Calculated properties

transition-state theory with Eckart tunneling on r2SCAN-D4//ωB97X-D3(BJ) run on the gas-phase reaction MoF6 + Si(NH2)(OSiH3)3 → Mo(NH2)F5 + SiF(OSiH3)3, second reactant: a molecular model of an amino group on oxide; surface modeled: silicon oxynitride (remark: not checked against measurements) finished: log10 of the rate constant in cm³ molecule⁻¹ s⁻¹ (100 °C, high-pressure limit) = -20.0, log10 of the rate constant in cm³ molecule⁻¹ s⁻¹ (200 °C, high-pressure limit) = -19.4, log10 of the rate constant in cm³ molecule⁻¹ s⁻¹ (300 °C, high-pressure limit) = -19.0, log10 of the rate constant in cm³ molecule⁻¹ s⁻¹ (400 °C, high-pressure limit) = -18.7
B2GP-PLYP-D3(BJ)//ωB97X-D3(BJ) run on gaseous RhF4, name: rhodium tetrafluoride finished: electronic energy of the doublet relative to the quartet = 0.70 eV